Computed values

Formula, Case, Method, Remark, Result
clean TiN(100) surface, "reaction Mo(cht)(CO)3 → C10H7MoO3* + H* (by C-H scission, on the surface's metal atoms; Mo(cht)(CO)3 = tricarbonyl(cycloheptatriene)molybdenum) at a full inhibitor layer of ethanol (bound by EtOH → C2H5O* + ½ H2; 6.7 per nm²), surface cell area 1.78 nm², p = 10 Pa", transition-state theory on optB88-vdW//r²SCAN+rVV10, "not checked against measurements; from a constrained structure, not a true saddle; its electronic state is in doubt; other bonds change too; the final products' energy is unknown; with estimated vibrations", "log10 of the net rate per site in s⁻¹, ignoring competing reactions (150 °C) -35.6; log10 of the net rate per site in s⁻¹, ignoring competing reactions (250 °C) -29.4; log10 of the net rate per site in s⁻¹, ignoring competing reactions (350 °C) -25.2"
bare Co(0001), "tris(acetylacetonato)ruthenium adsorbed, 1.47 nm² cell, gas at 10 Pa", transition-state theory on r²SCAN+rVV10, crowded by its periodic images; the adsorbed molecule has a nearly broken bond, "log10 of the equilibrium fractional coverage by the intact molecule, ignoring reactions (250 °C) 0.0"
"methylated amorphous SiO2 (a model of SiOCH), with 2.8 Si-CH3 and 1.4 OH per nm²", "reaction C4H11O3Si* + H2 → Si(nBu)(OH)3 + H* at a full inhibitor layer of butyltrihydroxysilane (bound by Si(nBu)(OH)3 → SiC4H11O3* + H*; 2.8 per nm²), 1.45 nm² cell, gas at 10 Pa", transition-state theory on r²SCAN+rVV10, this method missed its lab check on layers' densities and losses; one patch of a glass that a learned potential made; the slab may have a lower form, log10 of the rate constant of desorption of the gaseous product in s⁻¹ (250 °C) 10.1; log10 of the reaction probability per collision (250 °C) -27.2
pristine Cu(111), "TiBr4 adsorbed on a full inhibitor layer of aniline (bound by aniline → C6H6N* + ½ H2; 5.4 per nm²), surface cell area 1.48 nm², p = 10 Pa", transition-state theory on optB88-vdW//r²SCAN+rVV10, not checked against measurements; with estimated vibrations, "log10 of the equilibrium fractional coverage by the intact molecule, ignoring reactions (400 °C) -9.7"
pristine W(110), "reaction [C5H14NSi]* + AlEt3 → Et* + [C5H14NSi]AlEt2* (AlEt3 = triethylaluminium) at a full inhibitor layer of (dimethylamino)trimethylsilane (bound by SiMe3(NMe2) → SiC5H14N* + ½ H2; 2.0 per nm²), surface cell area 1.48 nm², p = 10 Pa", transition-state theory on rev-vdW-DF2//r²SCAN+rVV10, "not checked against measurements; the product can fall back, so it assumes a further step that takes 1 s; with estimated vibrations", "log10 of the net rate per site in s⁻¹, ignoring competing reactions (150 °C) -20.4"
amorphous Si3N4 with 4.3 NH2 and 4.3 NH per nm², "reaction N-H* + Cu(hfac)2 → N-Cu(hfac)* + Hhfac (Cu(hfac)2 = bis(hexafluoroacetylacetonato)copper), 2.33 nm² cell, gas at 10 Pa", transition-state theory on r²SCAN+rVV10, "this method missed its lab check on sticking probabilities; a lower, reacted state exists; an unconfirmed saddle; its edge-sharing tetrahedra may be unusually reactive; one patch of a glass that a learned potential made; the saddle may be that of another motion; the slab has a lower form; with estimated vibrations", Arrhenius activation energy of the reaction from the adsorbed state (250 °C) 1.46 eV; log10 of the prefactor of the reaction from the adsorbed state in s⁻¹ (250 °C) 12.8; log10 of the rate constant of the reaction from the adsorbed state in s⁻¹ (250 °C) -1.3; log10 of the reverse rate constant in s⁻¹ (250 °C) 9.2; log10 of the reaction probability per collision (250 °C) -4.7
"wurtzite CoO(0001) with 5.7 bridging OH per nm² (a model of cobalt's native oxide), carrying the product of O-H* + Mo(NtBu)2(NMe2)2 → O-Mo(NtBu)2(NMe2)* + HNMe2", "reaction Mo(NtBu)2(NMe2)* + H2 → MoH(NtBu)2* + HNMe2, surface cell area 1.40 nm², p = 10 Pa", transition-state theory on r²SCAN+rVV10, not checked against measurements; the reference surface relaxed to a lower form; with estimated vibrations, Arrhenius activation energy of the reaction from the adsorbed state (250 °C) 1.13 eV; log10 of the prefactor of the reaction from the adsorbed state in s⁻¹ (250 °C) 10.1; log10 of the rate constant of the reaction from the adsorbed state in s⁻¹ (250 °C) -0.7; log10 of the reverse rate constant in s⁻¹ (250 °C) 1.2; Arrhenius activation energy of desorption of the gaseous product (250 °C) 1.10 eV; log10 of the prefactor of desorption of the gaseous product in s⁻¹ (250 °C) 18.0
amorphous Al2O3 with 7.2×10¹⁴ OH/cm², "reaction O-H* + MoF6 → O-MoF5* + HF at a full inhibitor layer of ethanol (bound by EtOH + OH* → C2H5O* + H2O; 5.4 per nm²), A = 1.11 nm² per cell", optB88-vdW//r²SCAN+rVV10, "not checked against measurements; from a constrained structure, not a true saddle; one patch of a glass that a learned potential made; the slab has a lower form", "shift of the transition-state energy by the inhibitor (inhibited less uninhibited surface, each at its best site) 0.53 eV"
amorphous HfO2 with 6.7×10¹⁴ OH/cm², "tris(methylcyclopentadienyl)yttrium adsorbed on a full inhibitor layer of (dimethylamino)trimethylsilane (bound by SiMe3(NMe2) + H* → SiC3H9* + C2H7N; 2.5 per nm²), A = 1.19 nm² per cell", r²SCAN+rVV10, not checked against measurements; one patch of a glass that a learned potential made, molecular adsorption energy (negative if bound) -0.89 eV
amorphous MoO3 with 4.1 × 10¹⁴ OH/cm² (model of Mo native oxide), "reaction [C5H4N]H* + MoO2Cl2 → [C5H4N]MoO2Cl* + HCl at a full inhibitor layer of pyridine (bound by pyridine → C5H4N* + H*; 2.0 per nm²), A = 1.46 nm² per cell", optB88-vdW//r²SCAN+rVV10, "not checked against measurements; from a constrained structure, not a true saddle; one patch of a glass that a learned potential made", transition-state energy (relative to the separated reactants) -0.48 eV
H-terminated Si0.5Ge0.5(100)-(2×1) with each dimer atom singly H-capped vs. non-crystalline SiO2 with 4.1 OH per nm², "initial uptake of SiH3Cl with no inhibitor, precursor partial pressure 10 Pa", transition-state theory on ωB97M-V//r²SCAN+rVV10 (no better than guessing on published processes), "r2SCAN+rVV10 missed its lab check on sticking probabilities; first steps on ideal surfaces, not a film's selectivity; one patch of a glass that a learned potential made; the slab has a lower form; this approach missed its lab check on selectivity", log10 of the uptake rate on H-terminated SiGe over that on SiO2 (400 °C) -6.6; log10 of the uptake rate on H-terminated SiGe over that on SiO2 (500 °C) -5.5; log10 of the uptake rate on H-terminated SiGe over that on SiO2 (600 °C) -4.7
pristine Ru(0001), "reaction Ru(tmm)(CO)3 → C7H5O3Ru* + H* (by C-H scission; Ru(tmm)(CO)3 = tricarbonyl(trimethylenemethane)ruthenium) at a full inhibitor layer of p-toluidine (bound by toluidine → C7H8N* + ½ H2; 1.9 per nm²), surface cell area 1.57 nm², p = 10 Pa", transition-state theory on optB88-vdW//r²SCAN+rVV10, "not checked against measurements; no path to this product was searched; the inhibitors move aside, over an unknown barrier; with estimated vibrations", "log10 of the net rate per site in s⁻¹, ignoring competing reactions (150 °C) -12.0; log10 of the net rate per site in s⁻¹, ignoring competing reactions (250 °C) -9.9; log10 of the net rate per site in s⁻¹, ignoring competing reactions (350 °C) -8.5"
"disordered RuO2 layer on Ru(0001), with 3.8 OH per nm² (a model of ruthenium's native oxide)", "reaction Ru(chd)(CO)3 → Ru(CO)3* + chd* (Ru(chd)(CO)3 = tricarbonyl(1,3-cyclohexadiene)ruthenium), 1.57 nm² cell", rev-vdW-DF2//r²SCAN+rVV10, "r2SCAN+rVV10 missed its lab check on barriers; a lower, reacted state exists; its electronic state is in doubt; one patch of a glass that a learned potential made; the saddle may be that of another motion", activation barrier (from the adsorbed state) 1.65 eV